Simulation summary

SiF<sub>4</sub>* -> SiF<sub>3</sub>* + F* on δ-Ni<sub>2</sub>Si(100) with Ni termination, in the b < a < c setting by rev-vdW-DF2 => Si-F distance in the transition state (breaking bond) 1.76 Å, magnitude of the transition state's imaginary frequency (rigid slab) 58 cm-1, net Bader charge on the adsorbate in the transition state -0.47 e, zero-point correction to the forward barrier -0.04 eV